Crystal  Space group  Theory  Result
triclinic Y₄Ti₃O₁₂  P-1, #2  r²SCAN  r2SCAN-calculated gap in the absence of spin-orbit effects 3.26 eV
tetragonal Sc₃Ag₂  P4/mmm, #123  r²SCAN  V/N 21.1 Å³/atom